r2SCAN gives ordered Cd$_{0.5}$Zn$_{0.5}$S(11-20) surface in No. 160 (9.9-Å-thick slab) an E$_{vac}$ − E$_{VBM}$ of 6.21 eV.
r2SCAN predicts that the (100) surface of lautite (CuAsS) in Pnma (11.4 Å film) has an E$_{vac}$ − E$_{VBM}$ of 4.50 eV.
PBE gives AlN(110) surface in No. 216 (4.6-Å-thick slab) an E$_{vac}$ − E$_{VBM}$ of 5.09 eV. As measured, AlN (P63mc) has an ionisation energy of 9.5 eV (air-exposed epitaxial film, unchanged after sputter and anneal, synchrotron ARUPS).
PBE+D3(BJ) gives a two-dimensional crystal of WSSe in No. 160 (3-layer slab) (remark: doubtful) an E$_{vac}$ − E$_{VBM}$ of 3.80 eV.
HSE06 gives the (10-10) surface of hexagonal-diamond Ge in P63/mmc (10.4 Å film, hydrogen-capped) an E$_{vac}$ − E$_{VBM}$ of 4.68 eV.
HSE06@PBE gives a sheet of InGaSe2 in Cm (2 layers) an E$_{vac}$ − E$_{VBM}$ of 5.91 eV.
LDA gives a two-dimensional crystal of 1T-SnSe$_{2}$ in No. 164 (3-layer slab) an E$_{vac}$ − E$_{VBM}$ of 5.94 eV.
PBEsol gives ferroelectric LiTaO$_{3}$(11-20) surface in No. 161 (10.4-Å-thick slab) an E$_{vac}$ − E$_{VBM}$ of 6.84 eV.
PBE0@PBE predicts that the (001) surface plane of open-framework Si (Si24) in No. 63 (6.4 Å film with H-terminated surfaces) has an E$_{vac}$ − E$_{VBM}$ of 5.23 eV.
PBEsol gives Ga$_{2}$NP(11-20) surface in No. 160 (7.1-Å-thick slab) an E$_{vac}$ − E$_{VBM}$ of 5.36 eV.
PBE predicts that ordered InP$_{0.5}$As$_{0.25}$Sb$_{0.25}$(010) surface in No. 8 (6.6-Å-thick slab) has an E$_{vac}$ − E$_{VBM}$ of 4.96 eV.
LDA gives YScAlN$_{3}$(11-20) surface in No. 156 (4.7-Å-thick slab) an E$_{vac}$ − E$_{VBM}$ of 3.70 eV.
LDA gives a sheet of CrSiTe3 in R-3 (2 layers) an E$_{vac}$ − E$_{VBM}$ of 5.23 eV.
LDA gives SnSSe(110) surface in No. 74 (5.3-Å-thick slab) an E$_{vac}$ − E$_{VBM}$ of 5.59 eV.
PBEsol gives ordered In$_{0.8}$Ga$_{0.2}$P(100) surface in No. 44 (4.1-Å-thick slab) an E$_{vac}$ − E$_{VBM}$ of 5.43 eV.
RPBE predicts that the (010) surface of Al2GaAs3 in Imm2 (18.3 Å film) has an E$_{vac}$ − E$_{VBM}$ of 4.95 eV.